DFT results

RhRuV2 [#12] | DFT-r2SCAN | largest spin moment within a sphere: 0.77 μB
KAgNi2F6 [P4/mmm] | r2SCAN+U | largest spin moment within a sphere: 1.72 μB